{"formula": "amorphous InGaZnO4 of low density (4.75 g/cm³)", "case": "O atom (bonded to 1 In, 1 Ga and 1 Zn; 2.90 Å from the defect) at an O vacancy holding one H (charge -1; as H on metal; the missing O was bonded to 2 In and 1 Ga; nearest metals Ga at 1.8 Å, In at 2.2 Å, Zn at 2.7 Å, Ga at 3.0 Å and In at 3.2 Å)", "xc": "r2SCAN", "remark": "not checked against measurements; a learned potential made the glass; it may ionize in a larger cell; metals trap two of the electrons, and in HSE06 such forms are almost never as stable as charge +1; without the cell's charged background, about 0.2 eV higher per unit of positive charge; with the core hole its sign may differ", "initial-state O 1s core-level binding energy shift relative to the O average in the defect-free film [eV]": 0.16, "initial-state O 1s core-level binding energy shift relative to the same atom in the defect-free structure [eV]": -0.03}